DFT results

BaLa₂Au (P4mm, #99) by hybrid DFT (HSE06) -> K0 26 GPa
TiCu₂Ga (P6₃/mmc, #194) by DFT (PBEsol) -> K0 147 GPa